Calculated properties

vdW-DF3-opt1 predicts that Li$_3$Al$_2$GaS$_6$ (Cm) has a formation energy referenced to the R3m phases of LiAlS$_2$ and LiGaS$_2$ of 0.497 meV per atom. rMS-RPBEl predicts that Ba2SrFe2SnO9 (P-3m1) has an electronic DOS in a window of about ±0.4 eV centered on the Fermi energy of 0.107 states/eV per atom, a spin polarisation in the vicinity of the Fermi level of 57.65 % and a max. atomic spin moment m$_s$ of 3.364 μB. DFT-PBEsol predicts that a Cd dopant on a Mg site (CdMg) (site 2 of 3) in SrMg$_9$Y$_2$ (C2/m) (1 out of 27) has an a-axis length of 10.49 angstrom, a unit-cell edge length b of 6.064 angstrom, a lattice constant c of 10.45 angstrom, a ⟨d⟩ from the doped site to its 6 NNs of 3.039 angstrom and a volume change per atom of -0.613 %. DFT (r2SCAN) gives the (001) surface of MgB4 (Pnma) (14.8 Å film) a vacuum work function of 3.6 eV. DFT-PBEsol predicts that AmBi (R$\bar{3}$m) has an a-axis length of 4.473 angstrom and a lattice constant c of 11.20 angstrom. DD-r2SCANH predicts that a Fe dopant on a Sn site (FeSn) (site 2 of 4) in HfSn$_4$S$_2$Se$_8$ (P3m1) (1 out of 12) has a total spin moment m$_s$ of the cell of 2 μB and a max. atomic spin moment m$_s$ of 2.788 μB. DFT (LDA) gives an O dopant on a S site (OS) in Ca$_2$BiS (R$\bar{3}$m) (1 out of 7) (remark: doubtful: it includes the strain energy of another functional's geometry) a substitution energy of -1.2 eV. PET-MAD-S 1.6 (machine-learned potential) gives Y$_2$TeS (P6$_3$/mmc) a lowest zone-centre optic mode frequency (negative when imaginary) of 74.13 cm-1.